Computed values

Within r²SCAN, P solute atom in the Σ9 (221)/[1-10] symmetric tilt GB of face-centred cubic Rh (A = 0.87 nm² per solute) (remark: only its sign was checked against measurements; the host has moments that may be an artifact) is found to have a solute-induced change in the work of separation per solute atom in the Rice-Wang model, lowest-energy site on either fracture surface (negative = embrittling) of -0.47 eV and a change in ideal work of separation per area, solute in its most stable free-surface site on either side of -0.09 J/m^2.
Within transition-state theory on optB88-vdW//r²SCAN+rVV10 (no better than guessing on published processes), the initial uptake of bis(ethylcyclopentadienyl)ruthenium after the inhibitor diethyl disulfide (100 Pa; a full layer wherever it stays) on bare Ru(0001) vs. methylated a-SiO2 as a SiOCH model (2.8 nm⁻² Si-CH3, 1.4 nm⁻² OH) (precursor supplied at 10 Pa) (remark: r2SCAN+rVV10 missed its lab check on sticking probabilities; first steps on ideal surfaces, not a film's selectivity; one patch of a glass that a learned potential made; the slab may have a lower form; this approach missed its lab check on selectivity; uptake on Ru(0001) is rough; uptake on SiOCH may be too high) is found to have a lg of the substrate-to-substrate uptake rate ratio, Ru(0001) divided by SiOCH, T = 250 °C of 9.6 and a lg of the substrate-to-substrate uptake rate ratio, Ru(0001) divided by SiOCH, T = 350 °C of 7.2.
Within transition-state theory on rev-vdW-DF2//r²SCAN+rVV10, the etch step CF4(g) → CF3 (on 1 O) + F (on 1 Zr) (CF4 breaking its C-F bond) on uncovered monoclinic ZrO2 (-111) (simulation cell with a 1.33 nm² cross-section parallel to the surface) (remark: not checked against measurements) is found to have a log10 of the rate per empty site in s⁻¹ for gas-phase reactant at 1 Torr crossing the barrier at 25 °C of -26.3, a log10 of the rate per empty site in s⁻¹ for gas-phase reactant at 1 Torr crossing the barrier at 250 °C of -14.0, a log10 of the rate per empty site in s⁻¹ for gas-phase reactant at 1 Torr crossing the barrier at 600 °C of -7.3, a log10(k/s⁻¹) from the adsorbed state at 25 °C of -19.4 and a log10(k/s⁻¹) from the adsorbed state at 250 °C of -5.9.
Within r²SCAN, an O atom (bonded to 3 In and 1 Ga at 1.87 to 2.41 Å) in amorphous In-Ga-O with In:Ga = 1:1 (defect-free quenched configuration #1) (remark: such values missed their lab check; a learned potential made the glass) is found to have an electric quadrupole coupling constant C_Q of the O-17 nucleus of -2.12 MHz and a ηQ of 0.46.